{"formula": "Hf₂N₂S", "sg": "Immm", "case": "point defect V(N)", "xc": "r²SCAN with HSE06 band edges", "number of unpaired electrons (q = +3)": 0.00, "number of unpaired electrons (q = +2)": 1, "number of unpaired electrons (q = +1)": 0.00, "number of unpaired electrons (q = 0)": 1, "number of unpaired electrons (q = -1)": 2, "number of unpaired electrons (q = -2)": 3}
{"formula": "Cd₄BeSe₅", "sg": "I4̄", "case": "point defect V(Be)", "xc": "r²SCAN+rVV10 with HSE06 band edges", "remark": "further charges may be stable", "number of unpaired electrons (q = +2)": 0.00, "number of unpaired electrons (q = 0)": 0.00, "number of unpaired electrons (q = -1)": 1, "number of unpaired electrons (q = -2)": 0.00}
{"formula": "silicon oxide phosphate", "sg": "R3̄", "case": "point defect Al(Si), crystallographic site 6c, frac. coords. [0, 0, 0.43]", "xc": "r²SCAN with HSE06 band edges", "remark": "further charges may be stable", "number of unpaired electrons (q = 0)": 1, "number of unpaired electrons (q = -1)": 0.00}
{"formula": "Cs₂LiScCl₆", "sg": "R3̄m", "case": "point defect Zr(Sc), Wyck. 3b, frac. coords. 0 0 0.5", "xc": "r²SCAN+rVV10 with HSE06 band edges", "remark": "further charges may be stable", "number of unpaired electrons (q = +1)": 0.00, "number of unpaired electrons (q = 0)": 1}